Simulation summary

We ran DFT-r2SCAN on a ReTa gate on Al<sub>2</sub>O<sub>3</sub> (remark: a learned potential made the glass) and found that its Φ<sub>m</sub> of the separated electrode is 3.959 eV and its rigid work of separation is 2.933 J m-2.

We ran r2SCAN with HSE06 band edges on Ti3Tl on amorphous SiO2 (remark: a learned potential made the glass; doubtful) and found that its E<sub>F</sub> − E<sub>v</sub> at the interface is 5.116 eV.

We ran DFT-r2SCAN on crystalline Ru on amorphous Al2O3 with 4.5 O/nm² between them (remark: a learned potential made the glass; this method failed its lab check) and found that its effective workfunction Φ<sub>eff</sub> is 5.493 eV.

We ran DFT-r2SCAN on largely disordered La3Y on amorphous ZrO2 with 7 O/nm² between them (remark: a learned potential made the glass; this method failed its lab check) and found that its effective workfunction Φ<sub>eff</sub> is 3.640 eV.

When the junction between Ga<sub>0.0625</sub>Al<sub>0.9375</sub>Sb and GaSb<sub>0.9375</sub>P<sub>0.0625</sub> grown on InAs(001) is calculated with HSE06 with spin–orbit coupling, the E<sub>c</sub>(GaSb0.9375P0.0625) - E<sub>c</sub>(Ga0.0625Al0.9375Sb) is -0.431 eV, the E<sub>v</sub>(Ga0.0625Al0.9375Sb) - E<sub>v</sub>(GaSb0.9375P0.0625) is -0.377 eV, the computed band gap of Ga0.0625Al0.9375Sb is 1.387 eV and the computed band gap of GaSb0.9375P0.0625 is 0.579 eV.

When P63mc ZnO(10-10) on P41212 SiO2(001) is calculated with r2SCAN+rVV10 with HSE06 band edges, the E<sub>v</sub>(ZnO) - E<sub>v</sub>(SiO<sub>2</sub>) is 2.00 eV and the E<sub>c</sub>(ZnO) - E<sub>c</sub>(SiO<sub>2</sub>) is -3.03 eV.

We ran r2SCAN with HSE06 band edges on Ca5Au3 on Si(110) (remark: this method failed its lab check) and found that its E<sub>c</sub> − E<sub>F</sub> at the interface is 0.61 eV and its E<sub>F</sub> − E<sub>v</sub> at the interface is 0.51 eV.

We ran r2SCAN with HSE06 band edges on the Mo<sub>3</sub>Si/F-terminated diamond(111) contact (remark: this method failed its lab check) and found that its E<sub>c</sub> − E<sub>F</sub> at the interface is 0.93 eV and its E<sub>F</sub> − E<sub>v</sub> at the interface is 4.36 eV.